When breakdown of HCOOH* into HCO* and OH* on an Mo(321) surface carrying a preadsorbed F layer of 10.8 atoms per nm² (in-plane cell area 1.11 nm²) is calculated with harmonic transition-state theory on optB88-vdW//rev-vdW-DF2 (remark: the same calculation in rev-vdW-DF2 missed its lab check on clean surfaces' barriers), the log10 k_f(200 °C) in s⁻¹ is 7.3, the log10 k_f(300 °C) in s⁻¹ is 8.1 and the log10 k_f(400 °C) in s⁻¹ is 8.6.
When substitutional In on an Al site near the amorphous Al2O3/amorphous InGaZnO4 interface (0.4 Å into the amorphous Al2O3 from interface 2, at a site bonded to 4 O, Fermi level at the VBM of amorphous InGaZnO4, against tetragonal In and fcc Al) is calculated with hybrid DFT (HSE06) (remark: one site in one model; a hybrid's energy for a metal is a doubtful reference; not checked against measurements), the ΔH_f (q = 0) is 5.00 eV.
We ran hybrid DFT (HSE06) on La on Zr's site next to a vacancy of O in monoclinic ZrO2 (space group P21/c) (charge +2, spin 1/2, on the O site with 3 Zr at a mean 2.09 Å, about C1 symmetry, nucleus: O with 3 Zr at 2.04 to 2.16 Å, 2.77 Å from the atom with the most spin) and found that its isotropic part of the ¹⁷O hyperfine tensor is -6.65 MHz, its ¹⁷O anisotropic HFCC A_aniso (A∥ = A_iso + 2A_aniso) is -6.71 MHz, its ¹⁷O quadrupolar coupling constant C_Q is -0.90 MHz, its quadrupole asymmetry parameter is 0.70, its Voronoi spin population of the atom is 0.038 electrons and its spin-up minus spin-down s occupation in the atom's PAW sphere is 0.001 electrons.
We ran DFT (r2SCAN) on cubic NbC (niobium(IV) carbide) (space group Fm-3m) (under (110)[1-10] shear, all other stress components relaxed) (remark: past the first instability in r2SCAN) and found that its true shear stress at a shear strain of 10.5% is 25.7 GPa, its true shear stress at a shear strain of 14% is 31.3 GPa, its true shear stress at a shear strain of 17.5% is 34.7 GPa, its true shear stress at a shear strain of 21% is 36.0 GPa, its true shear stress at a shear strain of 24.5% is 35.3 GPa and its true shear stress at a shear strain of 28% is 33.2 GPa.
We ran r²SCAN-D4/SMD//B3LYP-D4 with no outer waters on the binding of F⁻ to [GeF2(H2O)] in water to give [GeF3]⁻ and H2O (remark: the same calculation in ωB97M-V/SMD missed its lab check; the method's mean absolute error on like measurements is 10.1 log units) and found that its log10 of the stability constant at 25 °C is 20.8.
We ran r²SCAN+rVV10 on the reaction Si-N + HBr → Si-Br + H-N of one molecule with one Si-N bond in amorphous SiOCN containing 11 atomic percent hydrogen (modeled as Si40O40N18C10H14) (at one 1.69 Å bond picked for a low transition state, with the attacked Si bonded to 2 O and 2 N, and the leaving N to 1 H and 2 Si at angles of 117° and 135° to the bond, before the molecule comes) (remark: the glass is a bond-switching model) and found that its net charge on the attacked Si by Bader partitioning is 3.18 e and its net Bader charge on the departing N is -1.97 e.
When an extra Sc atom in OSG (SiCOH) with a methyl group on every Si (total charge +1, sample mean over the set of cells) is calculated with DFT (r2SCAN) (remark: the glass is a bond-switching model), the QTAIM charge of Sc at the start of migration is 2.07 e, the total magnetisation at the starting point of the migration path is 0.0 Bohr magnetons, the d_NN(Sc) in the initial state of migration is 1.89 angstrom and the strain energy of the amorphous host at the initial state of the hop is 9.65 eV.
We ran RPBE on r²SCAN geometries on beryllium impurity atoms dissolved in orthorhombic ZrSi2 (zirconium disilicide) (space group Cmcm) (rich limits from the elemental reference phases or the onset of spontaneous vacancy formation, neglecting secondary compound phases) (remark: not checked against measurements) and found that its equilibrium E_a for interstitial diffusion from the ground-state site, Zr-rich is 3.83 eV and its equilibrium E_a for interstitial diffusion from the ground-state site, Si-rich is 3.00 eV.
When the reaction Ga* + Cl* + C2H6(g) → Ga(C2H5)* + HCl(g) at a top Ga atom (originally bonded to 3 N and 2 Cl) on GaN(0001) with three Cl for every four top Ga atoms (surface area of 1.05 nm² per cell) is calculated with rev-vdW-DF2//r²SCAN+rVV10 (remark: not checked against measurements; the polar slab has an unscreened field), the energy of reaction for ligand uptake is 1.44 eV.
We ran HISS on Pb on the Al site (Pb_Al) in alpha-aluminium oxide (space group R-3c) (net magnetization 1 μB (q = 0), 0 μB (q = -1)) and found that its generalised configuration coordinate offset ΔQ between the 0 and -1 charge states is 2.41 amu^½ Å and its largest shift in atomic position between the relaxed 0 and -1 charge states is 0.14 angstrom.
When the •GeO_3 dangling-bond defect in the near-interface region of a nitrided GeO2/Ge(001) stack (5.1 Å into the amorphous GeO2 from interface 1, total charge 0, reaction: Ge• + H2O → Ge-OH + H) is calculated with HISS (remark: one path at one site in one model; the released atom ends up bonded, not free; an end point may not be fully relaxed; the path dips below its end; not checked against measurements), the reaction energy is 0.02 eV.
When a C atom (bonded to 2 H, N and C; C-N 1.46 Å, C-C 1.53 Å; one of 3 alike) of intact adsorbed Hf(NEtMe)4 on Ru(0001)-(2×2) with 0.25 ML of O in hcp sites (areal coverage of 0.57 per square nanometer) is calculated with PBEsol ΔSCF on r²SCAN+rVV10 geometries (remark: not checked against measurements; the hole is probably overscreened in this small cell; a charge-transfer final state, so the main line may lie higher), the core-level C 1s binding-energy shift (relative to C bonded to 2 H, N and C in gaseous Hf(NEtMe)4, after adding the adsorbate-free surface's work function) is 0.53 eV.
When the band of the rock of AsH2 bonded to Si (one mode per cell) at the reacting site after the step AsH3(g) → AsH2* + H* (at the two atoms of one dimer (bare Si and bare Sn)) on pristine Si(001)(2×1) (in-plane cell area of 2.4 nm²) is calculated with DFT (PBEsol) (remark: not checked against measurements; the product may have lower forms), the per-cell infrared absorption intensity for light polarized normal to the surface is 4.1 km/mol.
When the reaction SiH2I2* → SiHI2* + H* on Ni/Si-terminated NiSi(111) precovered with 1.9 dmap per nm² (1.54 nm² cell, dmap: 1-dimethylamino-2-propoxide) is calculated with harmonic transition-state theory on RPBE//rev-vdW-DF2 (remark: the layer rearranges into a lower form than its reference; the layer has a lower arrangement that the search missed), the base-10 logarithm of the per-site reverse rate constant in s⁻¹ at 300 °C and unit coverages is 9.5.
We ran HSE06 on r²SCAN geometries on an O atom (bonded to 1 In, 1 Ga and 1 Zn at 1.94 to 2.14 Å) in amorphous indium gallium zinc oxide with an atomic ratio of In:Ga:Zn = 2:3:1 (non-defective cell, melt-quench realization 4) (remark: such values missed their lab check; a learned potential made the glass) and found that its ¹⁷O quadrupole coupling constant (C_Q) is 4.73 MHz.
When an As dangling bond (backed by one Al, one Ga and one In) with added NH2 near the interface of Al2O3 on As-terminated In0.5Ga0.5As(001) (0.8 Å into In0.5Ga0.5As from its As-terminated (001) underside, which forms interface 2 with Al2O3) is calculated with HISS (remark: one site in one model; the defect moves or rebonds away from this site; the site was built around H, so may be tight; a lower structure may be missing; the passivant also bonds to other atoms; not checked against measurements), the energy released on binding a free NH2 radical, E_F at the VBM of In0.5Ga0.5As is 2.32 eV and the binding energy (positive if bound) relative to a free NH2 radical, Fermi level at mid-gap of In0.5Ga0.5As is 2.73 eV.
When an O atom (bonded to 2 In and 2 Zn; 1.84 Å from the defect) at an O vacancy holding two H (charge +2; as one H on metal and a hydroxyl; the missing O was bonded to 2 In and 1 Zn; nearest metals Zn at 1.8 Å, In at 2.2 Å, In at 2.5 Å, In at 3.4 Å and In at 3.4 Å) in amorphous oxide of In and Zn in the atomic ratio 5:1 is calculated with HSE06 on r²SCAN geometries (remark: such values missed their lab check; a learned potential made the glass), the ¹⁷O quadrupole coupling constant (C_Q) is 3.37 MHz.
We ran DD-PBE0 on one water molecule incorporated either molecularly or dissociatively (two OH) in amorphous InZnO of composition In:Zn = 1:3 (at a site beside a void where it rests at charge 0 as two hydroxyls, with O bonded to Zn at 2.00 Å, In at 2.14 Å, Zn at 2.15 Å, and O bonded to Zn at 1.94 Å, Zn at 2.02 Å, Zn at 2.10 Å) (remark: a learned potential made the glass; not checked against measurements, and a related check on crystals missed; one site in one model; includes a lasting rearrangement of the glass) and found that its reaction energy for dissociation of the molecule into two hydroxyls is -0.46 eV.
We ran HSE06 on r²SCAN geometries on an O atom (neighbours Zn at 1.94 Å (which has 3 O), Ga at 1.97 Å (5 O), Zn at 2.10 Å (5 O), In at 2.20 Å (6 O); 3.04 Å from the defect) at an O vacancy with one H 3.5 Å away (charge 0; as H on metal; the missing O was bonded to 1 In, 1 Ga and 2 Zn; the metals nearest to the vacant site are Zn at 1.6 Å, Ga at 2.1 Å, Zn at 2.2 Å, Zn at 2.2 Å and Zn at 3.6 Å) in glassy InGaZnO4 (remark: a learned potential made the glass; this form is never the stable one in HSE06) and found that its s-like net spin within the atom's PAW radius is 0.002 electrons and its p component of the local spin magnetization in the PAW sphere is 0.029 electrons.
We ran r²SCAN ΔSCF on r²SCAN+rVV10 geometries on a surface Pt atom (bonded to H and 9 Pt; level with the adsorbate-free surface's top heavy atom; one of 6 alike) beside reacted GeH4 (split into GeH (on Pt) and 3 × H (on Pt)) on pristine platinum (111) substrate (areal coverage of 0.94 per square nanometer) (remark: its lab check passed, but had no case like this; other products may be lower) and found that its BE(Pt 4f7/2) relative to the Fermi edge with single-line experimental calibration is 70.92 eV, its ΔE_B(Pt 4f7/2) relative to the substrate line is -0.14 eV, its initial-state contribution to the Pt 4f7/2 core-level shift relative to the substrate peak is -0.34 eV and its core-hole screening contribution to the Pt 4f7/2 BE shift relative to the substrate signal is 0.20 eV.
When an In atom (bonded to 6 O; 3.57 Å from the defect) at interstitial H (charge +1; as a hydroxyl; nearest metals In at 2.6 Å, In at 2.7 Å, In at 2.7 Å, Zn at 2.8 Å and In at 2.9 Å) in amorphous In-Zn oxide (In:Zn = 2:1) is calculated with LAK on r²SCAN geometries (remark: such values missed their lab check, which had only other elements; a learned potential made the glass; includes a lasting rearrangement of the glass), the indium-115 quadrupolar coupling C_Q is -141 MHz.
We ran rev-vdW-DF2 on SiH2Cl2* → SiHCl2* + H* on Si-terminated C54-TiSi2(111) with 5.9 I/nm² preadsorbed (in-plane cell area 1.36 nm²) (remark: this method missed its lab check on clean surfaces' barriers; the layer has a lower arrangement that the search missed; the surface itself rearranges; counts from the reactant's rearranged layer; the top may be too high, as its layer is in a higher form than the reactant's) and found that its apparent activation energy relative to the gas-phase reactant is 0.78 eV.
We ran DFT (r2SCAN) on V_Ga near the interface of pseudomorphic Al0.5Ga0.5N on GaN(0001) (4.1 Å into Al0.5Ga0.5N from interface 1, Ga-face (0001) GaN against Al0.5Ga0.5N, site bonded to 4 N) (remark: one site in one model; one charge is only metastable; the defect moves or rebonds away from this site; a broken-symmetry spin state; the same calculation in HSE06 missed its lab check) and found that its +2/+1 CTL relative to the GaN VBM is -0.64 eV.
When interstitial Mo in amorphous ZrO2 (net charge +5, Fermi energy at midgap, cell average over ground-state sites) is calculated with r²SCAN+rVV10 on r²SCAN geometries (remark: not checked against measurements; a learned potential made the glass), the solution energy with respect to elemental bulk Mo is -0.38 eV and the insertion energy relative to an isolated Mo atom is -6.37 eV.
When ML HfOBr2 (structure type: NbOI2) (initialized with a polar distortion and relaxed) is calculated with DFT (PBEsol) (remark: not checked against measurements; it has no polar well), the cell length along the metal-oxygen chain axis is 3.938 angstrom, the halogen-bridged-axis lattice constant is 7.642 angstrom, the out-of-plane distance Δz between the two surface atomic planes is 3.76 angstrom and the metal–metal dimerization (long minus short M–M distance across the halogen bridges) is 0.000 angstrom.
We ran hybrid DFT (HSE06) on a Mn interstitial defect (Mn_i) in cubic AlGa3P4 (space group P-43m) (ordered alloy) (remark: a lower state may be missing; this method missed its lab check on levels) and found that its luminescence band width at room temperature for capture of a hole by the defect with charge +1 is 0.22 eV.
We ran PBEsol on rescaled r²SCAN geometries on one Br atom captured by the Si monovacancy in orthorhombic TiSi (titanium monosilicide) (space group Pnma) (Br coordinated by 5 Ti and 2 Si, vacancy formation energy included, Br referenced to Br2 gas and removed Si to elemental Si) (remark: not checked against measurements) and found that its dissolution energy neglecting zero-point vibrations is 2.69 eV and its dissolution energy with r2SCAN zero-point correction is 2.72 eV.
We ran r²SCAN+rVV10 on P substituting for Ni at the coincidence interface of Pnma NiSi(010) with two sheets of graphene (one solute per 1.13 nm² of interface, 4:21 surface-cell match, rotation angle 12.6°, graphene under 2.4% and 1% in-plane strain) (remark: not checked against measurements; an idealized interface, with no sites tried inside the graphene) and found that its ΔE_FS of a substitutional solute, bulk NiSi site to NiSi fracture surface (negative if bound) is -3.99 eV.
We ran DFT (r2SCAN) on an O atom (bonded to 4 In; 3.56 Å from the defect) at an O vacancy (charge +2; the missing O was bonded to 2 In and 2 Zn; nearest metals Zn at 2.1 Å, In at 2.3 Å, Zn at 2.5 Å, In at 3.0 Å and In at 3.6 Å) in amorphous In-Zn oxide (In:Zn = 1:1) (remark: such values missed their lab check; a learned potential made the glass; includes a lasting rearrangement of the glass) and found that its ¹⁷O quadrupole coupling constant (C_Q) is 2.25 MHz and its η (EFG) is 0.69.
When a Ga atom (neighbours O at 1.83, 1.93 and 1.93 Å; H at 1.59 Å; nearest metal Zn at 2.80 Å; 1.59 Å from the defect) at an O vacancy holding one H (charge -1; as H on metal; the missing O was bonded to 2 In and 1 Ga; nearest metals Ga at 2.0 Å, In at 2.4 Å, In at 2.4 Å, Zn at 3.1 Å and Ga at 3.1 Å) in amorphous indium gallium zinc oxide with an atomic ratio of In:Ga:Zn = 2:1:3 is calculated with DFT (r2SCAN) (remark: not checked against measurements; a learned potential made the glass; it may ionize in a larger cell; metals trap two of the electrons, and in HSE06 such forms are almost never as stable as charge +1; includes a lasting rearrangement of the glass; without the cell's charged background, about 0.2 eV higher per unit of positive charge; with the core hole its sign may differ), the initial-state chemical shift of the Ga 1s binding energy from its mean in the defect-free film is 0.01 eV and the Ga 1s BE shift (initial state only, same atom, defective minus pristine) is 0.13 eV.
When the etch step (*Ge)(*GeH)2GeF + F(g) → (*GeH)2GeF2 + *Ge• (F• breaking the Ge-Ge back bond) on Ge(110):H with one H per top Ge (surface area of 1.36 nm² per cell) is calculated with RPBE//r²SCAN+rVV10 (remark: not checked against measurements), the ΔE from the separated reactants to the product is -2.95 eV.
When the elementary step CH3CH(CH3)CH3* + * → CH3CH(CH2)CH3* + H* on Ni2Al3(10-11) with Al termination is calculated with RPBE//rev-vdW-DF2 (remark: not checked against measurements), the reaction energy E_rxn, non-interacting separate adsorbates is -0.18 eV.